First-principles data

formula & symmetry & case & functional & remark & result \\
\hline
Ge$_2$PBr & - & Br-site Te (Te$_{Br}$) in a sheet, 25% Te substitution & DFT (PBE) & - & z$_{max}$ − z$_{min}$ of the atomic positions 8.650 Å; mean dopant–neighbour distance over the 2 closest atoms 2.671 Å; relative variation of the area per atom 2.716 % \\
ZrPtSe$_2$Te$_2$ & - & Te-site Bi (Bi$_{Te}$) (next to 2 Pt and 1 Zr) in a sheet, 12.5% Bi substitution & DFT (PBE) & - & z$_{max}$ − z$_{min}$ of the atomic positions 3.537 Å; mean dopant–neighbour distance over the 3 closest atoms 2.886 Å; relative variation of the area per atom 0.656 % \\
HfSn2S4Se2 & - & neutral Sn vacancy (next to 3 S and 3 Se) in a sheet, 27-atom cell & DFT (PBE) & - & z$_{max}$ − z$_{min}$ of the atomic positions 3.485 Å; mean outward displacement of first-shell atoms from the defect site -0.380 Å; largest displacement magnitude among host-lattice atoms 2.341 Å \\
Ga$_2$SeS & - & neutral Ga vacancy defect (Vac$_{Ga}$) (next to 1 Ga and 3 Se) in a sheet, calculated in a cell of 36 atoms & DFT (PBEsol) & - & z$_{max}$ − z$_{min}$ of the atomic positions 4.955 Å; mean outward displacement of first-shell atoms from the defect site -0.330 Å; largest displacement magnitude among host-lattice atoms 1.416 Å \\
NbS$_2$ & - & neutral S vacancy defect (Vac$_{S}$) in a sheet, calculated in a cell of 36 atoms & DFT (PBE) & - & z$_{max}$ − z$_{min}$ of the atomic positions 3.189 Å; mean outward displacement of first-shell atoms from the defect site 0.254 Å; largest displacement magnitude among host-lattice atoms 0.621 Å \\
WTe$_2$ & - & W-site In (In$_{W}$) in a sheet, 8.33% In substitution & DFT (PBE) & - & z$_{max}$ − z$_{min}$ of the atomic positions 3.707 Å; mean dopant–neighbour distance over the 6 closest atoms 2.960 Å; relative variation of the area per atom 3.081 % \\
BiVSe$_4$ & P2/m & nanosheet, 2 ML & PBE+D3(BJ) & - & z$_{max}$ − z$_{min}$ of the atomic positions 8.891 Å \\
SnO & - & neutral Sn vacancy defect (Vac$_{Sn}$) in a sheet, calculated in a cell of 36 atoms & DFT (PBE) & - & z$_{max}$ − z$_{min}$ of the atomic positions 2.430 Å; mean outward displacement of first-shell atoms from the defect site 0.293 Å; largest displacement magnitude among host-lattice atoms 0.298 Å \\
BiSc$_3$Se$_2$Te$_3$S & - & neutral Se vacancy defect (Vac$_{Se}$) (next to 2 Bi and 4 Sc) in a sheet, calculated in a cell of 20 atoms & DFT (PBE) & - & z$_{max}$ − z$_{min}$ of the atomic positions 6.697 Å; mean outward displacement of first-shell atoms from the defect site -0.004 Å; largest displacement magnitude among host-lattice atoms 0.415 Å \\
Sb$_2$Se$_2$Te & - & neutral Sb vacancy defect (Vac$_{Sb}$) (next to 3 Se and 3 Te) in a sheet, in-plane strain ε$_{xx}$ = ε$_{yy}$ = +1.5%, 35 atoms per cell & DFT (PBE) & - & z$_{max}$ − z$_{min}$ of the atomic positions 6.932 Å; mean outward displacement of first-shell atoms from the defect site 0.004 Å; largest displacement magnitude among host-lattice atoms 0.241 Å \\
Sb$_2$Te$_3$ & - & neutral Te antisite on the Sb site (Te$_{Sb}$) in a sheet, calculated in a cell of 35 atoms & DFT (PBE) & - & z$_{max}$ − z$_{min}$ of the atomic positions 7.436 Å; mean outward displacement of first-shell atoms from the defect site -0.003 Å; largest displacement magnitude among host-lattice atoms 0.043 Å \\
LiAl$_3$ & - & thin film exposing the (100) face, approx. thickness 10 Å, In instead of the outermost Al & DFT (PBE) & doubtful & z$_{max}$ − z$_{min}$ of the atomic positions 8.833 Å \\
Fe2AsI & P4mm & sheet, 4 layers & PBE+D3(BJ) & doubtful & z$_{max}$ − z$_{min}$ of the atomic positions 21.91 Å; average layer-to-layer distance 6.081 Å \\
MoS2 & - & Sb substituting for S in a sheet, 12.5% Sb & DFT (PBEsol) & - & z$_{max}$ − z$_{min}$ of the atomic positions 3.659 Å; mean dopant–neighbour distance over the 3 closest atoms 2.780 Å; relative variation of the area per atom 0.583 % \\
PtSe$_2$ & - & Pt-site Bi (Bi$_{Pt}$) in a sheet, 8.33% Bi substitution & DFT (PBE) & - & z$_{max}$ − z$_{min}$ of the atomic positions 2.910 Å; mean dopant–neighbour distance over the 6 closest atoms 2.844 Å; relative variation of the area per atom 0.954 % \\
LuInAsCl & - & neutral As-on-In antisite in a sheet, 36-atom cell & DFT (PBEsol) & - & z$_{max}$ − z$_{min}$ of the atomic positions 5.046 Å; mean outward displacement of first-shell atoms from the defect site 0.109 Å; largest displacement magnitude among host-lattice atoms 0.285 Å \\
HfZrSe$_4$ & - & neutral Hf vacancy defect (Vac$_{Hf}$) in a sheet, calculated in a cell of 36 atoms & DFT (PBEsol) & - & z$_{max}$ − z$_{min}$ of the atomic positions 3.268 Å; mean outward displacement of first-shell atoms from the defect site -0.019 Å; largest displacement magnitude among host-lattice atoms 0.237 Å \\
Mg2SnBr6 & - & neutral Mg vacancy in a sheet, 27-atom cell & DFT (PBE) & - & z$_{max}$ − z$_{min}$ of the atomic positions 3.436 Å; mean outward displacement of first-shell atoms from the defect site 0.272 Å; largest displacement magnitude among host-lattice atoms 0.589 Å \\
Ge$_2$SSe & - & neutral S antisite on the Se site (S$_{Se}$) in a sheet, calculated in a cell of 36 atoms & DFT (PBEsol) & - & z$_{max}$ − z$_{min}$ of the atomic positions 2.561 Å; mean outward displacement of first-shell atoms from the defect site -0.033 Å; largest displacement magnitude among host-lattice atoms 0.095 Å \\
Sb$_2$SeTe$_2$ & - & neutral Te antisite on the Se site (Te$_{Se}$) in a sheet, calculated in a cell of 35 atoms & DFT (PBEsol) & - & z$_{max}$ − z$_{min}$ of the atomic positions 7.509 Å; mean outward displacement of first-shell atoms from the defect site 0.034 Å; largest displacement magnitude among host-lattice atoms 0.051 Å \\
BiBr3 & - & Ti substituting for Bi in a sheet, 12.5% Ti & DFT (PBE) & - & z$_{max}$ − z$_{min}$ of the atomic positions 3.398 Å; mean dopant–neighbour distance over the 6 closest atoms 2.613 Å; relative variation of the area per atom -1.962 % \\
Sb$_4$SeTe$_5$ & - & neutral Te vacancy defect (Vac$_{Te}$) (site 2 of 3) in a sheet, calculated in a cell of 20 atoms & DFT (PBE) & - & z$_{max}$ − z$_{min}$ of the atomic positions 7.365 Å; mean outward displacement of first-shell atoms from the defect site -0.063 Å; largest displacement magnitude among host-lattice atoms 0.225 Å \\
ScHO$_2$ & Cmc2$_1$ & nanosheet, 1 layer thick & rev-vdW-DF2 & - & z$_{max}$ − z$_{min}$ of the atomic positions 6.323 Å; cell parameter a 3.270 Å; unit-cell parameter b 4.005 Å \\
Na2H6SnO6 & R-3 & sheet, 1 layer & PBE+D3(BJ) & - & z$_{max}$ − z$_{min}$ of the atomic positions 3.765 Å; cell parameter a 5.928 Å \\